Calculated properties

two-atom system of uncharged Cu and I in free space, lowest electronic state identified; scalar-relativistic r2SCAN; HOMO energy at 2.2 Å: -5.88 eV
atomic Si on the Al/Rh-terminated RhAl(110) surface, 1.3 Si atoms/nm², most stable site; rev-vdW-DF2; frozen-host frequency of the lowest-lying of the three vibrational modes of the silicon atom: 136 cm-1; middle of the three vibrational frequencies of Si (host atoms fixed): 235 cm-1; highest of three vibrational eigenfrequencies with only the Si atom free to move: 318 cm-1
amorphous InGaZnO4 of low density (4.75 g/cm³), In atom (bonded to 5 O; 3.19 Å from the defect) at interstitial H (charge +1; as a hydroxyl; nearest metals Ga at 2.4 Å, Zn at 2.6 Å, Ga at 3.2 Å, In at 3.2 Å and Ga at 3.4 Å); r²SCAN (remark: such values missed their lab check, which had only other elements; a learned potential made the glass; includes a lasting rearrangement of the glass); ¹¹⁵In C_Q: 310 MHz; electric-field-gradient (EFG) asymmetry η: 0.28
H-saturated Si$_{0.5}$Ge$_{0.5}$(100)-(2×1) with one H per dimerized surface atom, cell's unreacted Ge-H bonds (2, held in place) around the step Si-H* + Hf(NMe2)4 → Si-Hf(NMe2)3* + HNMe2, cell area 1.2 nm²; PBEsol Born charges (remark: not checked against measurements; one random arrangement of the alloy; the product may have lower forms; rough, from few k-points); combined infrared band strength of their stretches following the step, for polarisation normal to the surface: 34 km/mol